| crystal | theory | remark | thermochemical threshold energy at 0 K [eV] |
|---|---|---|---|
| reaction Fe(CO)(NO)$_2$(g) + e⁻ → Fe(CO)(NO)(g) + NO⁺(g) + 2e⁻ | ωB97M-V//ωB97X-D3(BJ) | not checked against measurements; spin-contaminated | 11.17 |